Calculated properties

Calculations on InB5N6 (P31m) with DFT-PBEsol yield a mean electron effective mass of 0.95 electron masses.
With r2SCAN+D3(BJ), we obtain for a free-standing 2D crystal of ordered WS0.5Se1.5 (C2/m, No. 12) (1 layer) a mean electron effective mass of 0.34 electron masses.
With PBE+D3, we obtain for CdInAlO4 (cadmium indium aluminum oxide) (R3m, No. 160) a mean electron effective mass of 0.21 electron masses.
With vdW-DF, we obtain for 3R-WS2 a mean electron effective mass of 0.50 electron masses.
Calculations on MgSiO3 (C2/m, No. 12) with DFT-PBEsol yield a mean electron effective mass of 0.42 electron masses.
With r2SCAN+D3(BJ), we obtain for a sheet of Hf4ZrSe10 (C2/m) (2 layers) (remark: doubtful) a mean electron effective mass of 0.39 electron masses.
Calculations on ordered Ga0.25Al0.75Sb0.5As0.5 (Amm2, No. 38) with revPBE (remark: doubtful) yield a mean electron effective mass of 0.08 electron masses.
Measurements on MoS2 (P63/mmc) find an electron mass of 0.85 m_e (approximate, electron-doped surface layer, density of order 1e13 cm-2, ARPES). With DFT-r2SCAN, we obtain for rhombohedral MoS2 a mean electron effective mass of 0.61 electron masses.
Calculations on Cs4I3Br (Im-3m) with DFT-PBE yield a mean electron effective mass of 0.31 electron masses.
Calculations on CsNiCl3 (cesium nickel chloride) (P63/mmc, No. 194) with DFT-r2SCAN (remark: doubtful) yield a mean electron effective mass of 3.93 electron masses.
Calculations on Na4SeS5 (Cm) with r2SCAN+rVV10 (remark: doubtful) yield a mean electron effective mass of 0.54 electron masses.
Calculations on α-SnSe (Pnma) with LAK yield a mean electron effective mass of 0.22 electron masses.
With DFT-r2SCAN, we obtain for WTeMoO9 (P3m1, No. 156) a mean electron effective mass of 0.64 electron masses.
Calculations on InGaAl3Sb5 (Cm) with DFT-r2SCAN (remark: doubtful) yield a mean electron effective mass of 0.17 electron masses.
With DFT (LDA), we obtain for YCoO3 (yttrium cobalt oxide) (R-3c, No. 167) (remark: doubtful: the gap is so narrow that the bands may be inverted) a mean electron effective mass of 4.85 electron masses.
With DFT-PBEsol, we obtain for InGaAlAs3 (indium gallium aluminum arsenide) (Pm, No. 6) a mean electron effective mass of 0.04 electron masses.